DFT results

Within r2SCAN, $\mathrm{Fe_{Si}}$ in 4H-silicon carbide [P6$_3$mc, hexagonal] (4H polytype, hexagonal (h) Si site, charge +2, 2 unpaired electrons) is found to have a Fe off-centering distance d$_{off}$ of 0.01 Å.